When orthorhombic La2Ru4IrB4 [Fmmm] is calculated with r2SCAN, the interband imaginary permittivity ε″ at 0.5 eV is 78, the interband imaginary permittivity ε″ at 0.75 eV is 41, the interband imaginary permittivity ε″ at 1 eV is 28, the interband imaginary permittivity ε″ at 1.25 eV is 19, the interband imaginary permittivity ε″ at 1.5 eV is 19 and the interband imaginary permittivity ε″ at 2 eV is 14.
We ran r2SCAN on trigonal V4Ga2CN [P-3m1] and found that its interband imaginary permittivity ε″ at 3 eV is 19 and its interband imaginary permittivity ε″ at 5 eV is 15.